Computed values

Q: What does r²SCAN+rVV10 give for SrV2O5 (No. 59) (remark: or more)?
A: The effective electron mass mn* in the direction of largest mass is 50 m0 and the hole effective mass in the heaviest direction is 50 m0.

Q: What does B3LYP give for Y8V7MoO32 (No. 82)?
A: The theoretical band-gap energy is 1.87 eV.

Q: What does r²SCAN+rVV10 give for a (01-12) slab of CdGeO3 ilmenite (No. 148) (against: water)?
A: The VBM depth below vacuum (semi-local functional) is 7.04 eV and the E_vac − E_CBM (semilocal DFT) is 4.69 eV.

Q: What does DFT-HSE06 give for YTa7O19 (No. 188)?
A: The average volume per atom is 12.3 Å³ per atom.